DFT results

Formula, System, Functional, Isotropic ¹⁷O hyperfine coupling a [MHz], Axial ¹⁷O hyperfine coupling b (A∥ = a + 2b) [MHz], Quadrupole coupling eQVzz/h of ¹⁷O [MHz], Net spin on the atom (in its Voronoi cell) [electrons]
baddeleyite-type hafnium oxide, "oxygen-site vacancy complexed with calcium substituting for hafnium, charge -1, spin 1/2, on the O site with 3 Hf at a mean 2.08 Å, about C1 symmetry, nucleus: O with 3 Hf at 2.04 to 2.18 Å, 3.73 Å from the atom with the most spin", PBEsol on HSE06 geometries, -7.40, -1.20, 0.93, 0.033